Simulation summary

## orthorhombic HfZrO4 (Cmmm), F_O, Wyckoff 4g, CN = 1 (Hf) + 2 (Zr), ⟨d⟩ = 2.10 Å
HSE06 results
remark: a lower state may be missing; a further charge may be stable; this method missed its lab check
highest thermodynamically stable charge state: 1 e